First-principles data

| compound | symmetry | system | method | net spin on all the Hf atoms [electrons] | net spin on all the O atoms [electrons] | net spin on all the Tc atoms [electrons] |
|---|---|---|---|---|---|---|
| monoclinic HfO2 | P21/c | Tc on Hf's site, charge +1, spin 1, about C1 symmetry | DD-PBE0 on HSE06 geometries | 0.02 | 0.38 | 1.60 |